Simulation summary

[DD-PBE0 on HSE06 geometries] diamond cubic Si (Fd-3m), Cu on Si's site, charge 0, spin 1/2, about Cs symmetry, nucleus: Cu with 4 Si at 2.28 to 2.37 Å, part of the defect, 2.37 Å from the atom with the most spin (remark: not the lowest state that a search found; not HSE06's ground state; may be spin-contaminated; sensitive to the k-mesh): local spin population from Voronoi analysis = 0.161 electrons